A Ga atom (bonded to 4 O; 2.71 Å from the defect) at an O vacancy holding two H (charge 0; as two H on metals; the missing O was bonded to 1 In, 1 Ga and 1 Zn; nearest metals Zn at 2.6 Å, In at 2.6 Å, Ga at 2.7 Å, Zn at 2.9 Å and Zn at 3.2 Å) in low-density a-InGaZnO4 model with ρ = 5.53 g·cm⁻³ was studied in r2SCAN (remark: such values missed their lab check; a learned potential made the glass), where its quadrupole coupling C_Q of ⁷¹Ga equals 23.8 MHz and its field-gradient asymmetry η equals 0.58.